- α-Bi2Te3, Pt-for-Bi substitution: DD-RSH-CAM shortest Pt–Te separation, defect charge +1 2.70 angstrom, off-center displacement of Pt (charge state +1) 0.34 angstrom, shortest Pt–Te separation, defect charge -1 2.66 angstrom, off-center displacement of Pt (charge state -1) 0.26 angstrom